{"formula": "cubic K2LiAlF6", "sg": "Fm-3m", "xc": "DFT (r2SCAN)", "vib. free energy (50 K) [meV per atom]": 53, "vib. free energy (100 K) [meV per atom]": 51, "vib. free energy (200 K) [meV per atom]": 41, "vib. free energy (298 K) [meV per atom]": 21, "vib. free energy (600 K) [meV per atom]": -77, "vib. free energy (1000 K) [meV per atom]": -265}
{"formula": "Ca2ZrTiGe2O10", "sg": "P-1", "xc": "DFT (r2SCAN)", "Raman shift Δν̃ of the most intense peak [cm⁻¹]": 497, "percentage contribution of the strongest mode to the total integrated Raman intensity": 14, "scattering efficiency of the strongest Raman line [×10⁻⁹ per cm per sr]": 80, "Raman efficiency (total) [×10⁻⁹ per cm per sr]": 560, "directionally averaged high-frequency permittivity": 3.94}